Calculations on the reaction Rh(acac)(cod)* → Rh(acac)* + cod* on Rh(111) precovered with 11.4 Al per nm² (1.57 nm² cell, acac: acetylacetonate, cod: 1,5-cyclooctadiene) with r²SCAN+rVV10//rev-vdW-DF2 (remark: the same calculation in rev-vdW-DF2 missed its lab check on clean surfaces' barriers; a bond is so stretched that an adsorbate may be little more than its pieces; the layer has a lower arrangement that the search missed; the barrier may be far too high, as the path may not begin at the reactant's lowest pose; the saddle has no imaginary mode on a rigid slab; the surface itself rearranges; the search may have missed a lower arrangement of the layer; the slab's lower magnetic state isn't used) yield an E_a from the adsorbed reactant of 1.29 eV. With optB88-vdW//rev-vdW-DF2, we obtain for the reaction MoCp2Cl2* → MoCp2Cl* + Cl* on Mo(110) precovered with 3.4 C2H5 per nm² (1.75 nm² cell) (remark: the same calculation in rev-vdW-DF2 missed its lab check on clean surfaces' barriers; an adsorbed state may be short-lived; it may split as it lands) an E_a from the adsorbed reactant of 0.33 eV. Calculations on the elementary step SiF2CH3* → CH3* + SiF2* over Si/Ti-terminated C54-TiSi2(131) with lattice axes ordered a < b < c with optB88-vdW//rev-vdW-DF2 (remark: the same calculation in rev-vdW-DF2 missed its lab check) yield an E_a from the adsorbed reactant of 0.72 eV. With optB88-vdW//rev-vdW-DF2, we obtain for the reaction SiHCl3* → SiCl3* + H* on Si-terminated TaSi2(10-12) precovered with 7.9 Cl per nm² (1.53 nm² cell) (remark: the same calculation in rev-vdW-DF2 missed its lab check on clean surfaces' barriers; the surface itself rearranges; the layer rearranges into a lower form than its reference; counts from the reactant's rearranged layer; the top may be too high, as its layer is in a higher form than the reactant's; may include a further rebuilding of the surface) an E_a from the adsorbed reactant of 1.51 eV. Calculations on the reaction Ni(iPr-dad)* → Ni(CH3CH(CH3)NCHCHNC(CH3)CH3)* + H* on Al-terminated Ni2Al3(10-11) (iPr-dad: 1,4-diisopropyl-1,4-diazabutadiene) with optB88-vdW//rev-vdW-DF2 (remark: the same calculation in rev-vdW-DF2 missed its lab check) yield an E_a from the adsorbed reactant of 0.89 eV. With RPBE//rev-vdW-DF2, we obtain for the reaction Hf(CH3O)(MeCp)2(CH3)(NH)* → Hf(CH3O)(MeCp)2(CH3)* + NH* on Hf/N-terminated HfN(100) an E_a from the adsorbed reactant of 2.31 eV. Calculations on the reaction Si3H8* → SiH3SiH2* + SiH3* on Si-terminated tetragonal WSi2(112) precovered with 14.5 Si per nm² (1.24 nm² cell) with r²SCAN+rVV10//rev-vdW-DF2 (remark: the same calculation in rev-vdW-DF2 missed its lab check on clean surfaces' barriers; the surface itself rearranges; the layer rearranges into a lower form than its reference; an adsorbed state may be short-lived; the search may have missed a lower arrangement of the layer) yield an E_a from the adsorbed reactant of 0.97 eV. Calculations on the reaction Ir(cod)(Cp)* → Ir(cyclo[CCH2CH2CHCHCH2CH2CH])(Cp)* + H* on Ir(211) precovered with 1.6 (Cp) per nm² (1.82 nm² cell, cod: 1,5-cyclooctadiene) with rev-vdW-DF2 (remark: this method missed its lab check on clean surfaces' barriers; an adsorbate's ring lies on the surface, and has nearly left its metal; the barrier may be far too high, as the path may not begin at the reactant's lowest pose) yield an E_a from the adsorbed reactant of 0.75 eV.